DFT results

According to HSE06, O on As's site in zinc-blende GaAs (F-43m) (charge 0, spin 1/2, about C3v symmetry, nucleus: As with 4 Ga at 2.45 to 2.46 Å, 6.21 Å from the atom with the most spin, mean of 3 alike) (remark: this charge is never the stable one) has a quadrupole coupling eQVzz/h of ⁷⁵As of -1.39 MHz, a net spin on the atom (in its Voronoi cell) of 0.017 electrons, a net s spin on the atom (in its PAW sphere) of 0.003 electrons and a net p spin on the atom (in its PAW sphere) of 0.008 electrons.